a single Al adatom at an A step (with a square microfacet) of Mg(0001) was studied in r2SCAN+rVV10 (remark: the adatom is metastable, as it's lower once it enters or rearranges the surface), where its distance to the nearest Mg atom (at the step's foot) equals 2.79 Å and its magnitude of its Hirshfeld spin moment (at the step's foot) equals 0.00 μB.